DFT results

Cs2InTe2Tl [Pm] by r2SCAN → average bond length from Cs to its 6 closest atoms 3.846 Å
Cs3O4Rb [C2] by r2SCAN → average bond length from Cs to its 6 closest atoms 2.995 Å, average bond length from Rb to its 6 closest atoms 2.921 Å
AuClCs4I2 [P2/m] by r2SCAN → average bond length from Cs to its 6 closest atoms 3.732 Å
Cs2H4KRb [Cmmm] by r2SCAN → average bond length from Cs to its 6 closest atoms 3.078 Å
Cs3I5In2 [C2/m] by PBEsol → average bond length from Cs to its 6 closest atoms 3.764 Å
Cs2RbKI4 [Cmmm] by r2SCAN → average bond length from Cs to its 6 closest atoms 3.780 Å